We ran HSE06 on r²SCAN+rVV10 geometries on AlN in the NaCl (B1) structure containing 8.33% zinc and 8.33% tin on the metal sites (stress-free, one quasi-random Al40Zn4Sn4N48 cell) (remark: not checked against measurements) and found that its valence band offset relative to the wurtzite phase (anion-aligned) is 0.30 eV and its CBM relative to wurtzite CBM (aligned at the anions) is 1.24 eV.
When zinc blende ZnO with Al on 4.17% of the cation sites and compensating vacancies on 2.08% of the cation sites (stress-free, one quasi-random Zn45Al2O48 cell) is calculated with HSE06 on r²SCAN+rVV10 geometries (remark: not checked against measurements), the valence band offset relative to the wurtzite phase (anion-aligned) is -0.12 eV and the CBM relative to wurtzite CBM (aligned at the anions) is -0.12 eV.
We ran HSE06 on r²SCAN+rVV10 geometries on zinc-blende Zn0.67Mg0.33O doped with 4.17% Li on the cation sublattice and compensated by 2.08% vacancies on the O sublattice (stress-free, one quasi-random Zn30Mg16Li2O47 cell) (remark: not checked against measurements) and found that its valence band offset relative to the wurtzite phase (anion-aligned) is 0.06 eV and its CBM relative to wurtzite CBM (aligned at the anions) is -0.16 eV.